DFT results

When a Si–Al defect pair (SiN–AlSi) in β-silicon nitride (N site, CN = 3 (Si), d_avg = 1.74 Å, M = 1 μB (q = -1), 0 μB (q = -2)) is calculated with DD-r2SCAN (remark: one charge is never the lowest (negative U); the pair isn't bound at some charges), the configuration-coordinate difference ΔQ between the q = -1 and q = -2 equilibrium geometries is 2.33 amu^½ Å and the maximum ionic displacement between the -1 and -2 charge states is 0.31 angstrom.